HSE06 on r2SCAN geometries gives a Ga atom (bonded to 4 O; 3.75 Å from the defect) at an O vacancy holding one H (charge +1; as H on metal; the missing O was bonded to 1 In, 2 Ga and 1 Zn; nearest metals Ga at 1.8 Å, In at 2.3 Å, Ga at 2.8 Å, Zn at 2.9 Å and Zn at 3.2 Å) in amorphous In-Ga-Zn-O (In:Ga:Zn = 1:4:1) (remark: such values missed their lab check; a learned potential made the glass) a ⁷¹Ga quadrupole coupling C_Q (eQV_zz/h) of -5.6 MHz.
HSE06 on r2SCAN geometries predicts that a Ga atom (bonded to 4 O; 3.25 Å from the defect) at an O vacancy (charge +2; the missing O was bonded to 1 In and 2 Ga; nearest metals Ga at 2.0 Å, Ga at 2.1 Å, In at 2.2 Å, Ga at 3.3 Å and Ga at 3.5 Å) in amorphous In-Ga oxide (In:Ga = 1:2) (remark: such values missed their lab check; a learned potential made the glass) has a ⁷¹Ga quadrupole coupling C_Q (eQV_zz/h) of 16.4 MHz.